Calculated properties

Calculations on the gas-phase electron-impact dissociative ionization e + RhH(CO)4 → Rh(CO)4⁺ + H + 2e with PBE0-D3(BJ)//ωB97X-D3(BJ) (remark: not checked against measurements) yield a thermodynamic threshold (T = 0 K) of 9.43 eV.
Calculations on Ag2GeLi (space group Fm-3m, cubic) (r2SCAN-relaxed structure) with GGA-PBEsol yield a ballistic-limit conductance per cross-sectional area, current crossing the (001) plane of 0.622 ×10¹⁵ S/m², a ballistic-limit conductance per cross-sectional area, current crossing the (110) plane of 0.621 ×10¹⁵ S/m² and a ballistic-limit conductance per cross-sectional area, current crossing the (111) plane of 0.626 ×10¹⁵ S/m².
Calculations on gaseous SnCl3(NMe2) (name: trichloro(dimethylamido)tin) with ωB97M-V//ωB97X-D3(BJ) (remark: not checked against measurements) yield a vertical IE of 9.00 eV, a first adiabatic ionization energy of 8.28 eV, an electron affinity at the fixed neutral geometry of 0.52 eV, an EA (adiabatic) of 1.99 eV and an E(neutral) − E(anion) at the anion's equilibrium geometry of 3.25 eV.
Calculations on TiCl4 on an unpassivated rutile GeO2(110) surface (adsorbed without dissociation, 0.93/nm²) with r2SCAN+rVV10 (remark: partly dissociated, with a bond stretched by over 18%; at best metastable, as a reacted form is lower in r2SCAN+rVV10) yield a shortest interfacial Cl-Ge bond, adsorbate Cl to substrate Ge of 2.33 angstrom, a shortest interfacial Ti-O bond, adsorbate Ti to substrate O of 2.00 angstrom and a largest adsorption-induced change in Ti-Cl bond length of 0.453 angstrom.
With HSE06 (relaxed in HSE06) + transition-state theory with r2SCAN prefactors, we obtain for amorphous indium gallium zinc oxide (In:Ga:Zn = 1:1:2 in atomic ratio) with interstitial hydrogen (162-atom cell, configuration 8) (remark: a learned potential made the glass; the activation energy is too high, to judge by measurements) a log₁₀ D_eff (cm² s⁻¹) at 100 °C, accounting for trapping in charge state -1, with the Fermi level at the conduction-band minimum of -16.2, a log₁₀ D_eff (cm² s⁻¹) at 200 °C, accounting for trapping in charge state -1, with the Fermi level at the conduction-band minimum of -13.2, a log₁₀ D_eff (cm² s⁻¹) at 300 °C, accounting for trapping in charge state -1, with the Fermi level at the conduction-band minimum of -11.3 and a log₁₀ D_eff (cm² s⁻¹) at 400 °C, accounting for trapping in charge state -1, with the Fermi level at the conduction-band minimum of -9.9.
Calculations on As-substituted tetragonal WSi2(112) (Si-terminated, one Si → As, site depth 0.5 Å) with rev-vdW-DF2 (remark: this method missed its lab check on pure metals) yield a substitution energy E_sub with AsH3 gas minus 3/2 H2 as the As reservoir and solid Si as the Si reservoir of -1.11 eV and a ΔE_seg (this site minus the equivalent site at 4.4 Å depth) of -1.00 eV.
With r2SCAN+rVV10//rev-vdW-DF2, we obtain for the dissociation of Cu(acac)2* into Cu(acac)* and acac* on the Cu(111) surface (acac: acetylacetonate) (remark: this method puts whole depositions too far uphill) an energy change of the surface reaction, each species adsorbed on its own of -0.05 eV.
With ωB97M-V//r2SCAN+rVV10, we obtain for the reaction SiH3* + H* → SiH4(g) (recombinative desorption) at an adatom and the nearest rest atom (N-SiH3 and Ga-H) on otherwise hydrogen-terminated GaN(0001) 2×2 surface with nitrogen adatoms (A = 1.05 nm² per surface cell) (remark: r2SCAN+rVV10 missed its lab check on barriers) an activation barrier of 3.19 eV, an activation energy of the reverse reaction starting from the adsorbed products of 0.02 eV and an overall energy barrier including desorption (largest rise from any state to a later one) of 3.72 eV.
Calculations on the reaction Ge2H6(g) → GeH3* + GeH3* (dissociative adsorption) at two bonded surface atoms (bare Ge and bare Ge) on otherwise H-covered Si(110) (1.25 nm² cell) with transition-state theory on rev-vdW-DF2//r2SCAN+rVV10 (remark: r2SCAN+rVV10 missed its lab check on barriers) yield a log10 of the number of barrier crossings per second per free site from the gas at 1 Torr, 400 °C of -1.1, a log10 of the number of barrier crossings per second per free site from the gas at 1 Torr, 600 °C of -0.4, a log10 of the number of barrier crossings per second per free site from the gas at 1 Torr, 800 °C of 0.0, a log10 of the number of barrier crossings per second per free site from the gas at 1 Torr, 1000 °C of 0.4, a log10 of the rate constant in s⁻¹ from the adsorbed state at 400 °C of 7.2 and a log10 of the rate constant in s⁻¹ from the adsorbed state at 600 °C of 8.4.
With r2SCAN+rVV10, we obtain for C (space group P63/mmc) (graphitic structure, in shear on (0001) along [2-1-10], other stresses relaxed) an elastic strain energy per atom at a shear strain of 10.9% of 1.1 meV per atom, an elastic strain energy per atom at a shear strain of 11.4% of 1.2 meV per atom, an elastic strain energy per atom at a shear strain of 12.2% of 1.3 meV per atom, an elastic strain energy per atom at a shear strain of 14% of 1.5 meV per atom and an elastic strain energy per atom at a shear strain of 17.5% of 1.7 meV per atom.
With HSE06 hybrid DFT, we obtain for the •C≡Si3 defect near the interface of SiO2 on polar-face 4H-SiC in model 3 (C-face (000-1) 4H-SiC under study at interface 2 with SiO2, defect depth 0.9 Å in the 4H-SiC) (remark: one site in one model; one charge is only metastable; this method failed its lab check) an optical charge-transition level from charge +1 to 0, relative to the 4H-SiC VBM of 0.19 eV, a Franck-Condon shift in the final state of the +1 → 0 charge transition of 0.43 eV and a 1D configuration coordinate offset ΔQ, charge states +1/0 of 1.1 amu^½ Å.
Calculations on Mo(CO)6 adsorbed on a full inhibitor layer of iodoethane (bound by EtI + H* → C2H5* + HI; 4.5 per nm²), less one molecule per cell, on amorphous Al2O3 with 7.2 OH/nm² (A = 1.11 nm² per cell) with transition-state theory on HSE06-D3(BJ)//r2SCAN+rVV10 (remark: not checked against measurements; one patch of a glass that a learned potential made; the slab has a lower form; with estimated vibrations) yield an Arrhenius activation energy E_a,des for desorption of the intact molecule, T = 250 °C of 0.50 eV, a log10 of the first-order rate constant for molecular desorption in s⁻¹ at 150 °C of 10.4, a log10 of the first-order rate constant for molecular desorption in s⁻¹ at 250 °C of 11.6 and a log10 of the first-order rate constant for molecular desorption in s⁻¹ at 350 °C of 12.4.